Calculated properties

- Rh atom dissolved interstitially in amorphous As2Se3, charge state +2, averaged over the lowest-energy site in each cell: DFT (r2SCAN) (remark: this method missed its lab check; a learned potential made the glass; the guest binds to a flaw of the glass in some cells; charge or spin leaves the guest in some cells) distance from Rh to its nearest atom 2.40 Å